We ran r²SCAN+rVV10 on orthorhombic GeOF2 in Pnna and found that its Ge 4s PDOS per atom integrated over occupied states is 0.5, its VBM-referenced center of mass of the occupied Ge 4s partial DOS is -6.78 eV, its Ge 4p PDOS per atom integrated over occupied states is 0.8, its VBM-referenced center of mass of the occupied Ge 4p partial DOS is -3.65 eV, its O 2p PDOS per atom integrated over occupied states is 5.0 and its VBM-referenced center of mass of the occupied O 2p partial DOS is -1.68 eV.
We ran r2SCAN on orthorhombic Ca5Pd4 in Pnma and found that its Pd 4d PDOS per atom integrated over occupied states is 9.7 and its barycentre of the filled part of the Pd 4d band referenced to the Fermi energy is -2.77 eV.